{"formula": "gallium mononitride (GaN)", "case": "fluorine–fluorine defect pair (F_{N}–F_{N}), charge +1, spin 1/2, about C1 symmetry, nucleus: Ga with 1 F at 1.88 Å, 2 N at 1.92 to 1.93 Å and 1 Ga at 2.51 Å, 3.19 Å from the atom with the most spin", "xc": "PBEsol on HSE06 geometries", "remark": "this charge is never the stable one", "⁶⁹Ga quadrupolar coupling constant CQ [MHz]": 44.7, "Voronoi spin population of the atom [electrons]": 0.147}
{"formula": "SiO2 (amorphous, Si-CH3 coverage 4.1 nm⁻²)", "case": "C atom (in a molecule with no bond to the surface; bonded to 3 H and C; 1.5 Å above the adsorbate-free surface's top heavy atom) of intact adsorbed (3-aminopropyl)triethoxysilane, surface coverage 0.69 nm⁻²", "xc": "HSE06 ΔSCF on r2SCAN+rVV10 geometries", "remark": "not checked against measurements; one small patch, and a learned potential made the glass", "core-level C 1s binding-energy shift (relative to C bonded to 3 H and C in gaseous APTES) [eV]": -0.71}
{"formula": "a-SiC:H (42 at.% H, Si40C44H60)", "case": "reaction Si-CH3 + H2S → Si-SH + CH4 of one molecule with one Si-CH3 bond, minimum over the sampled bonds of this type", "xc": "rev-vdW-DF2 on r2SCAN+rVV10 geometries", "remark": "the same calculation in r2SCAN+rVV10 missed its lab check on reaction energies; the glass is a bond-switching model", "overall reaction energy from the separated molecule and glass to the reacted glass and gaseous by-product (negative if exothermic) [eV]": -0.94}
{"formula": "cyclo-C(CHO)CHCHCHCH adsorbed on Rh(100)", "xc": "rev-vdW-DF2", "q_ads (Bader) [e]": -0.52, "adsorption-induced work function change at a coverage of one adsorbate per 1.16 nm² [eV]": -0.61, "highest harmonic vibrational frequency of the adsorbate [cm^-1]": 3117}
{"formula": "Cl2 on clean Si0.5Ge0.5(100)-p(2×2) with buckled dimers", "case": "coverage 0.82 per nm², reacted: split into 2 × Cl (on Si), 1 Cl-Cl bond opened", "xc": "HSE06-D3//r2SCAN+rVV10", "remark": "the same calculation in r2SCAN+rVV10 missed its lab check; one random arrangement of the alloy", "reactive adsorption energy relative to the gas-phase molecule (negative = exothermic) [eV]": -5.09}
{"formula": "In-Ga-O in the amorphous phase (In:Ga at. ratio 1:5)", "case": "O atom (neighbours Ga at 1.87 Å (which has 5 O), Ga at 1.97 Å (4 O), In at 2.03 Å (6 O); 3.56 Å from the defect) at an O vacancy (charge 0; the missing O was bonded to 4 Ga; nearest metals Ga at 1.9 Å, Ga at 1.9 Å, Ga at 2.4 Å, Ga at 2.8 Å and Ga at 3.1 Å), 1 eV broadening applied, energy calibrant: measured ZnO peak", "xc": "LAK with a full core hole on r2SCAN geometries", "remark": "not checked against measurements; a learned potential made the glass; includes a lasting rearrangement of the glass", "cross section at the 1st of 3 maxima in the O K-edge NEXAFS spectrum [Mb]": 0.90, "O K-edge XAS peak cross-section (peak 2 of 3) [Mb]": 0.96, "maximum cross-section of the 3rd of 3 peaks in the O K-edge absorption spectrum [Mb]": 0.57}
{"formula": "Y interstitial in a-HfO2", "case": "charge state q = +3, lowest-energy site per supercell, averaged over supercells", "xc": "r²SCAN", "remark": "this method missed its lab check; a learned potential made the glass", "nearest-neighbour distance from Y [Å]": 2.20}
{"formula": "single Pb atom on free-standing ML h-BN with an N-rich 5-7 tilt grain boundary (N-N bonds, misorientation 21.8°)", "case": "TS for passing through the sheet", "xc": "r2SCAN+rVV10", "E_def(sheet) [eV]": 10.08}
{"formula": "indium gallium zinc oxide (InGaZnO4)", "sg": "P2/m, #10", "case": "lithium–lithium defect pair (Li_{Zn}–Li_{Zn}), Ga and Zn ordered in rows, charge -1, spin 1/2, about Cs symmetry, nucleus: O with 1 Li at 1.95 Å and 3 In at 2.12 to 2.14 Å, 2.87 Å from the atom with the most spin, mean of 2 alike", "xc": "r2SCAN on HSE06 geometries", "¹⁷O quadrupolar coupling constant CQ [MHz]": 2.76, "Voronoi spin population of the atom [electrons]": 0.030}
{"formula": "monoclinic HfO2(-111) hydroxylated to 2.3 bridged and 2.3 terminal OH groups/nm²", "case": "surface O atom (bonded to H and Hf, and to Al of the adsorbate; 0.1 Å above the adsorbate-free surface's top heavy atom) beside the adsorbed product of the step O-AlMe(OiPr)* + H2O → O-Al(OH)(OiPr)* + CH4 (earlier: AlMe2(OiPr) monomer binds at O-H and loses Me as CH4), surface coverage 0.76 nm⁻²", "xc": "PBEsol ΔSCF on r2SCAN+rVV10 geometries", "remark": "its lab check passed, but had no case like this; the product may have lower forms", "BE(O 1s) relative to E_vac of the surface prior to adsorption (single-line experimental calibration) [eV]": 537.58, "O 1s relative binding energy (substrate line set to zero) [eV]": 2.24}
{"formula": "layered hexagonal (held flat) AlN with Sr on 4.17% of the cation sites and Si on 4.17% of the cation sites", "case": "stress-free, one quasi-random Al44Sr2Si2N48 cell", "xc": "LDA", "remark": "not checked against measurements", "energy referenced to the wurtzite polymorph [meV per formula unit]": 240.9}
{"formula": "cubic Sc2O3", "sg": "Ia-3", "case": "interstitial H, net spin 1 μB at charge 0 and 0 μB at charge -1", "xc": "DD-r2SCAN + one-dimensional multiphonon theory with HSE06 coupling", "remark": "one charge is never the lowest (negative U); from an extrapolated curve; other routes probably dominate; depends on where the coupling is taken; such values missed their lab check badly, and real capture can be far faster", "direct NMP hole capture cross section, 300 K, charge state -1 [cm²]": 2.6e-17}
{"formula": "the gas-phase reaction V(iPr)4 → V(iPr)3 + iPr", "xc": "a collision-limit estimate on PBE0-D3(BJ)", "remark": "not checked against measurements", "log10 k∞ (s⁻¹), upper bound, 200 °C": 0.5}
{"formula": "substitutional S replacing the dangling-bond N of the Ga3 back-bonded site near the Al2SiO5–GaN(0001) interface", "case": "at a depth of 1.2 Å in GaN, measured from interface 2 between its N face (000-1) and Al2SiO5", "xc": "r²SCAN", "remark": "one site in one model; not checked against measurements", "passivation reaction energy (negative if exothermic) exchanging atoms with orthorhombic S8 and N2 molecules (Fermi level at mid-gap of GaN) [eV]": -1.64}
{"formula": "rock salt AlN with Sr on 8.33% of the cation sites and Ti on 8.33% of the cation sites", "case": "stress-free, one quasi-random Al40Sr4Ti4N48 cell", "xc": "r2SCAN+rVV10", "N effective coordination number": 5.3, "mean bond length at N sites [Å]": 2.045}
{"formula": "Ta(NtBu)(NEt2)3 adsorbed on bare β-Si3N4(0001)", "case": "coverage 0.67 per nm², intact", "xc": "r2SCAN+rVV10", "remark": "the surface is metastable, as it has a lower form", "surface distortion energy [eV]": 1.18, "adsorbate preparation energy [eV]": 2.39, "interaction energy between the deformed adsorbate and the deformed surface [eV]": -7.83, "non-local van der Waals contribution to the adsorption energy [eV]": -1.35}
{"formula": "glassy WO3", "case": "reaction W-O + HCl → W-Cl + H-O of one molecule with one W-O bond, typical site: r(W–O) = 1.69 Å, attacked W bonded to 5 O, leaving O bonded to 1 W", "xc": "PBE0-D3(BJ) on r2SCAN+rVV10 geometries", "remark": "barely checked against measurements; a learned potential made the glass; its cells are open ones, with large voids; probably about 0.2 eV too low, to judge by coupled cluster on molecules; the search is unsure in glasses with a metal; the attacked bond doesn't fully break", "TS energy (relative to the isolated molecule and bare glass) [eV]": 0.69, "activation barrier ΔE‡ referenced to the molecule's most stable precursor state at the bond [eV]": 0.57}
{"formula": "hydroxylated (-111) surface of monoclinic ZrO2 with 4.5 bridging OH groups per nm²", "case": "surface Zr atom (bonded to 7 O, and to O of the adsorbate; 1.2 Å below the adsorbate-free surface's top heavy atom) beside intact adsorbed CoCp(CO)2, surface coverage 0.75 nm⁻²", "xc": "PBEsol ΔSCF on r2SCAN+rVV10 geometries", "remark": "its lab check passed, but had no case like this; less sure, as electrons probably drifted into a level that the hole pulls down; less sure for a transition metal in a compound", "Zr 3d5/2 relative binding energy (substrate line set to zero) [eV]": 0.46}
{"formula": "rutile tin(IV) oxide", "case": "vacancy–niobium defect pair (Vac_{Sn}–Nb_{Sn}), charge -2, spin 1/2, about C1 symmetry, nucleus: O with 3 Sn at 2.07 to 2.08 Å, 2.62 Å from the atom with the most spin", "xc": "HSE06", "isotropic ¹⁷O hyperfine constant A_iso [MHz]": -13.1, "anisotropic ¹⁷O hyperfine coupling constant b (A∥ = a + 2b) [MHz]": -12.0, "¹⁷O quadrupolar coupling constant CQ [MHz]": 5.81, "EFG asymmetry parameter η": 0.09, "Voronoi spin population of the atom [electrons]": 0.064, "spin-up minus spin-down s occupation in the atom's PAW sphere [electrons]": 0.002}
{"formula": "pair of neighbouring O_Se substitutional defects in the same plane of a free-standing 2H-MoSe2 monolayer", "xc": "r2SCAN+rVV10", "remark": "not checked against measurements", "association energy (neutral defects, energy released on pairing) [eV]": -0.07}
{"formula": "MFM capacitor at V = 0 (film: Pca21 Hf0.5Zr0.5O2 (001), both electrodes: W (110))", "case": "N = 8 cation planes, ordered alloy, bcc W strained to the film, abrupt monodomain model, polarization counted from cubic fluorite, pointing away from the bottom interface, one added O between cation planes 6 and 7 counted up from the bottom, one per 79 Å², neutral supercell", "xc": "LDA on r2SCAN+rVV10 geometries", "remark": "not checked against measurements; the added atom left the layer that it was put in", "formation energy of the added O, relative to O2 at 0 K, uncorrected [eV]": -2.85}
{"formula": "wurtzite ZnO(10-10), hydroxylated with 3.0 nm⁻² terminal OH, 3.0 nm⁻² bridging OH and 3.0 nm⁻² H2O", "case": "reaction O-H* + WF6 → O-WF5* + HF (first ligand exchange), cell cross-section 1.34 nm² parallel to the surface", "xc": "HSE06-D3(BJ)//r2SCAN+rVV10", "remark": "r2SCAN+rVV10 missed its lab check on barriers; other bonds change too", "Ea from the adsorbed state [eV]": 1.11, "ETS − E(separated reactants) [eV]": -0.69, "ΔE‡_rev (adsorbed products) [eV]": 0.70, "overall energy barrier including desorption (largest rise from any state to a later one) [eV]": 1.11}
{"formula": "Si3H8* → SiH3SiHSiH3* + H* step on PtSi(011) with Si termination, axes b < a < c, and 5.1 F per nm² preadsorbed", "case": "1.58 nm² of surface per periodic cell", "xc": "harmonic transition-state theory on rev-vdW-DF2", "remark": "this method missed its lab check on clean surfaces' barriers", "log10 kb (s⁻¹ per site, unit coverages) at 300 °C": 10.4}
{"formula": "4H-SiC", "sg": "P63mc", "case": "Ir on Si's site, 4H polytype, charge -1, spin 1, on the hexagonal site of Si, about Cs symmetry, nucleus: C with 4 Si at 1.87 to 1.89 Å, 4.77 Å from the atom with the most spin, mean of 2 alike", "xc": "HSE06", "remark": "the ground state is unsure", "smallest-magnitude principal value of the ¹³C hyperfine tensor [MHz]": 10.2, "¹³C hyperfine principal value A2 (intermediate in magnitude) [MHz]": 10.2, "largest-magnitude principal value of the ¹³C hyperfine tensor [MHz]": 12.7, "core-polarization contribution to the ¹³C isotropic hyperfine coupling constant [MHz]": -0.61}
{"formula": "clean TiN(100)", "case": "ordered monolayer of the alkyne C8H6 (R-C≡CH → RCC* + ½ H2, R = phenyl), 2-molecule cell, 4.48 molecules/nm²", "xc": "r2SCAN+rVV10 on rev-vdW-DF2 geometries", "remark": "this kind of calculation missed its lab check; such changes were mostly too negative", "work function difference (coated minus uncoated) [eV]": 1.05}
{"formula": "bare tetragonal SrTiO3(001), TiO2-ended", "case": "ordered monolayer of the alcohol C10H5F17O (R-OH → RO* + H*, R = 1H,1H,2H,2H-perfluorodecyl, H* on a surface anion), 1-molecule cell, 1.65 molecules/nm²", "xc": "optB88-vdW on rev-vdW-DF2 geometries", "remark": "not checked against measurements", "energy change per molecule on reaction of the gas with the uncoated surface (negative if energy is released) [eV]": -2.95}
{"formula": "hydroxylated anatase TiO2(001) slab with 4.7 terminally bound OH per nm² of surface", "case": "Cl atom (in Cl3Si; bonded to Si; one of 3 alike) of the adsorbed product of the step O-H* + SiCl4 → O-SiCl3* + HCl, surface coverage 0.78 nm⁻²", "xc": "PBEsol ΔSCF on r2SCAN+rVV10 geometries", "remark": "not checked against measurements; the real surface's full reconstruction is left out; the product may have lower forms", "Cl 2p3/2 core-level shift (CLS) from the line of Cl bound to Si in gas-phase SiCl4 [eV]": -1.16}
{"formula": "HCOOH(ads) → HCOO(ads) + H(ads) on MeCp-covered Ir(111) (1.9 MeCp/nm²)", "case": "1.61 nm² of surface per periodic cell", "xc": "r2SCAN+rVV10//rev-vdW-DF2", "remark": "the same calculation in rev-vdW-DF2 missed its lab check on clean surfaces' barriers; any barrier to entering the layer is left out", "transition-state energy relative to the gas-phase reactant [eV]": -0.64}
{"formula": "amorphous In-Ga-Zn oxide (In:Ga:Zn = 1:2:1)", "case": "O atom (bonded to 1 In, 1 Ga and 1 Zn at 1.84 to 2.07 Å), defect-free, quenched sample 6", "xc": "HSE06 on r2SCAN geometries", "remark": "such values missed their lab check; a learned potential made the glass", "¹⁷O quadrupole coupling constant (C_Q) [MHz]": 5.05}
{"formula": "bare silicon (001) surface with a 2×1 reconstruction", "case": "band of the Ge-O stretch of OH bonded to Ge (one mode per cell) at the reacting site after the step H2O(g) → OH* + H* (at neighbouring atoms of two dimers in one row (bare Ge and bare Ge)), cell covering 2.4 square nanometres", "xc": "r2SCAN+rVV10", "remark": "not checked against measurements; the product may have lower forms", "absolute IR intensity A per cell (E-field perpendicular to the surface) [km/mol]": 26}
{"formula": "am-Al2O3 with a surface OH concentration of 7.2 per nm²", "case": "surface Al atom (bonded to 4 O, and to O of the adsorbate; 1.1 Å below the adsorbate-free surface's top heavy atom) beside intact adsorbed Hf(MeCp)2Me(OMe), surface coverage 0.45 nm⁻²", "xc": "PBEsol ΔSCF on r2SCAN+rVV10 geometries", "remark": "its lab check passed, but had no case like this; one small patch, and a learned potential made the glass; the surface is metastable, as it has a lower form; a bond of the surface opens", "Al 2p3/2 relative binding energy (substrate line set to zero) [eV]": 0.28}
{"formula": "cubic boron nitride", "case": "hydrogen–magnesium defect pair (H_{i}–Mg_{B}), charge +1, spin 1/2, about Cs symmetry, nucleus: H with 1 N at 1.00 Å, part of the defect, 3.92 Å from the atom with the most spin", "xc": "HSE06", "remark": "probably depends on the cell's size", "A_iso(¹H) [MHz]": -0.98, "¹H anisotropic hyperfine constant b (A∥ = a + 2b) [MHz]": 0.72, "Voronoi spin population of the atom [electrons]": 0.000}